With r2SCAN, we obtain for a neutral Vac_{N} center (site 5 of 8) in ordered Sc0.25In0.125Al0.625N (space group Pm) (supercell of 32 atoms) a calculated widest gap near the Fermi level of 2.214 eV and a calculated gap between filled and empty levels of 0.000 eV. Calculations on the (100) surface of AlB2P2As (space group C2) (5.1 Å film) with r2SCAN yield a surface energy of 1.32 J/m².